DFT results

When TlCeVCl6 (space group P-31c) is calculated with r²SCAN+U+rVV10, the shortest V–Cl bond length is 2.50 Å, the shortest Ce–Cl bond length is 2.76 Å and the shortest Tl–Cl bond length is 3.14 Å. We ran r²SCAN+U on Bi2NiMnO6 (space group C2/c) and found that its m_e* is 0.65 m_0.